DFT results

1. amorphous oxide with a metal composition of In:Ga:Zn = 2:3:1, O atom (neighbours Ga at 1.84 Å (which has 4 O), Zn at 1.90 Å (4 O), In at 2.05 Å (3 O); 2.58 Å from the defect) at an O vacancy holding one H (charge -1; as H on metal; the missing O was bonded to 3 In; nearest metals In at 1.8 Å, In at 2.3 Å, In at 2.5 Å, Zn at 2.9 Å and Ga at 3.0 Å): HSE06 on r2SCAN geometries (remark: such values missed their lab check; a learned potential made the glass; metals trap two of the electrons, and in HSE06 such forms are almost never as stable as charge +1) quadrupole coupling C_Q of ¹⁷O 4.86 MHz, field-gradient asymmetry η 0.49
2. intermediate formed when CoCl₂ undergoes gas-phase ligand exchange with Zn(C₂H₅)₂ to yield Co(C₂H₅)Cl and Zn(C₂H₅)Cl, quartet, with both the old and the new bonds: PW6B95-D3(BJ)//ωB97X-D3(BJ) (remark: not checked against measurements) enthalpy at 298 K relative to the separated reactants -91.0 kJ/mol